Calculated properties

Al adatom on Al/Au-terminated fluorite AuAl2(110), ideal bulk-truncated surface
functional: r2SCAN + transition-state theory with r2SCAN vibrations
remark: this method missed its lab check on pure metals' adatoms; this ideal face wouldn't be stable in equilibrium
log10 of the defect diffusion coefficient in cm²/s at 300 °C perpendicular to [-110]: -12.8

SnO2 (P42/mnm) at a substitutional Mo doping level of 5.7×10²⁰/cm³ (2.08% of Sn positions), periodic neutral impurities, r2SCAN lattice of the undoped host, spin-orbit coupling neglected
functional: r²SCAN
remark: not checked against measurements; dopant states pin the Fermi level, so the carrier count is an estimate
mean energy of the second-lowest majority-spin Mo d level in the conduction band (above the valence band edge): 2.86 eV
bottom of the second-lowest majority-spin Mo d level in the conduction band (above the valence band edge): 2.86 eV
top of the second-lowest majority-spin Mo d level in the conduction band (above the valence band edge): 2.87 eV
filling of the second-lowest majority-spin Mo d level in the conduction band: 0.0 %
share on Mo of the second-lowest majority-spin Mo d level in the conduction band: 77 %

bare Mo(110), bis(tert-butylimido)bis(dimethylamido)molybdenum adsorbed on a full inhibitor layer of butylphosphonic acid (bound by BuPO3H2 → PC4H10O3* + ½ H2; 5.9 per nm²), 1.54 nm² cell
functional: r2SCAN+rVV10
closest C···H contact, C of the molecule to H of an inhibitor: 2.70 Å
Δz of the precursor's Mo from the undisturbed layer's top heavy atom, positive above it: 4.5 Å
net Bader charge on the adsorbed molecule: 0.01 e

N dangling bond (backed by two Si) near the interface of SiO2 on Si3N4 (model 2), 1.2 Å into the a-Si3N4 from interface 2
functional: HSE06
remark: one site in one model; this method missed its lab check
Fermi contact coupling of 14N at the atom carrying the most spin, charge state 0: 24.2 MHz

wz-Ga0.75Sc0.25N with a cation-site Y concentration of 12.5%, cell and ions relaxed to zero stress, single Ga30Sc12Y6N48 SQS cell
functional: PBEsol
remark: not checked against measurements
cell parameter a: 3.362 Å
lattice constant c: 5.180 Å

hydrolytic Si–N scission mediated by aqueous NH3 in a Si(NH2)2(OH)-NHSiH3 cluster representing silicon nitride, microsolvated by 3 extra waters, 1 mol/L etchant, associative route
functional: r2SCAN-D4/SMD//B3LYP-D4
remark: this method missed its lab check
relative Gibbs energy of intermediate 4 (adduct, 25 °C, separated reactants taken as zero): 5.4 kJ/mol
relative free energy ΔG of the Si–N bond-breaking transition state TS5 at 25 °C (separated reactants taken as zero): 7.6 kJ/mol
ΔG(separated reactants → product complex) at 25 °C: -35.1 kJ/mol

cluster of 4 Ag atoms on a single layer of 1T-HfS2, minimum-energy surface-parallel geometry
functional: r2SCAN+rVV10
r_min(Ag-Ag) within the cluster: 2.66 Å
nearest-neighbour distance to surface S: 2.49 Å
cluster net charge from Bader analysis: 0.77 e
sum of the Hirshfeld spin moments of the cluster atoms: 0.2 Bohr magnetons
cluster–substrate binding energy excluding the relaxation of the detached cluster (positive = bound): 2.13 eV

silicon (001) (clean, 2x1 reconstruction), band of the scissor of SbH2 bonded to Si (one mode per cell) at the reacting site after the step SbH3(g) → SbH2* + H* (at the two atoms of one dimer (bare Si and bare Si)), 2.4 nm² supercell
functional: PBEsol
remark: not checked against measurements; the product may have lower forms; rough, from few k-points
IR intensity per cell summed over both in-plane directions: 51 km/mol

complexation reaction [Pb(HO2)(H2O2)(OH)(H2O)] + HO2⁻ → [Pb(HO2)3(H2O)]⁻ + H2O in water, ligand, in any protonation state: peroxide
functional: r2SCAN-D4/SMD//B3LYP-D4 with 12 explicit outer waters
remark: the same calculation in ωB97M-V/SMD missed its lab check; the method's mean absolute error on like measurements is 1.9 log units
log K for binding at 25 °C: 0.7

In2O3 with an amorphous structure, In atom (with a share of the trapped electrons; neighbours O at 2.12, 2.16, 2.21, 2.35 and 2.63 Å; nearest metal In at 3.11 Å; 2.0 Å from the defect) at an O vacancy (charge 0; the missing O was bonded to 4 In; nearest metals In at 2.0 Å, In at 2.0 Å, In at 2.4 Å, In at 2.7 Å and In at 4.0 Å)
functional: r²SCAN
remark: such values missed their lab check, which had only other elements; a learned potential made the glass; it may ionize in a larger cell
¹¹⁵In quadrupolar coupling constant C_Q: -162 MHz
η_Q: 0.45

vacant O site in a stack of non-crystalline HfO2 between TiN(001) contacts with 5.2×10¹⁴ more O atoms per cm², in a-HfO2, 7.8 Å from the outermost atomic plane of the electrode at interface 1, coordinated by 4 Hf, 8.6×10¹³ cm⁻²
functional: HSE06
remark: one site in one model; the defect moves or rebonds away from this site; includes another atom's leaving its site
charge state of the defect when the electrode sets the Fermi level: 2 e
number of electrons the electrode gains from the defect, from Bader analysis: 0.64
shortest cross-vacancy Hf-Hf distance: 3.40 Å

Ge [Fd-3m], in biaxial tension in (110), equal strains in the plane, free along its normal
functional: r²SCAN
ΔV/V_0 at 0.8% biaxial strain: 1.3 %
ΔV/V_0 at 2% biaxial strain: 3.3 %
ΔV/V_0 at 4% biaxial strain: 6.7 %
ΔV/V_0 at 6% biaxial strain: 10.3 %
ΔV/V_0 at 8% biaxial strain: 14.0 %
ΔV/V_0 at 10% biaxial strain: 17.7 %

4H-SiC [P63mc], I-on-C substitution, polytype 4H, site C_h, q = +3, N_def = 1E20 cm^-3, carrier scattering excluded
functional: HSE06 (partly with r2SCAN force constants) + T-matrix and Boltzmann transport
remark: the same calculation in r2SCAN missed its lab check on dopants that give free carriers; the defect's scattering is probably a little low; from a small supercell, whose images affect the defect strongly
average phonon-defect scattering rate at 2 THz: 2.2 ns⁻¹
average phonon-defect scattering rate at 3 THz: 33 ns⁻¹
average phonon-defect scattering rate at 4 THz: 770 ns⁻¹
average phonon-defect scattering rate at 6 THz: 77 ns⁻¹
average phonon-defect scattering rate at 8 THz: 130 ns⁻¹
average phonon-defect scattering rate at 12 THz: 140 ns⁻¹

amorphous HfO2 with an unpassivated surface, etch step *HfBr + HBr(g) → *HfBr-Br + H (on 1 O) (HBr splitting its H-Br bond; once the site has reacted with 1 HBr), surface unit cell of 1.19 nm²
functional: r2SCAN+rVV10
remark: not checked against measurements; one patch of a glass that a learned potential made
reactant adsorption energy before reaction (negative means binding): -0.71 eV

H3PO4 attack on a WO2(OH)-OWO2OH cluster representing WO3 with W–O bond rupture in aqueous medium, 1 M etchant, 3 more waters treated explicitly, bond from the metal to the incoming group forms first
functional: ωB97M-V/SMD//B3LYP-D4
remark: this method missed its lab check; includes the metal's uptake of water; the metal may hold too few waters; forms with a further bridge, which can be much lower, were left out
E_el(reactant complex) − E_el(separated reactants): -111.1 kJ/mol
E_el(TS1, W-O formation) − E_el(separated reactants): -110.3 kJ/mol
electronic energy of INT1 (scissile bond intact, new group other than water bound to the metal) relative to the isolated reactants: -118.7 kJ/mol
second-transition-state electronic energy ΔE measured from the isolated reactants (W–O bond making): -91.4 kJ/mol
electronic energy change from separated reactants to the second intermediate, in which the metal has gained a ligand other than water and the bond is still intact: -91.9 kJ/mol
E_el(product complex) − E_el(separated reactants): -71.3 kJ/mol

rutile TiO2 with 3 Ge for Ti in 8 formula units, one quasi-random cell, stress-free, space group C2/m
functional: r2SCAN+rVV10
remark: not checked against measurements
fraction of O character at the top of the valence band: 0.99
Ti weight at the conduction band minimum (CBM): 0.84
O weight at the conduction band minimum (CBM): 0.09
Ge weight at the conduction band minimum (CBM): 0.07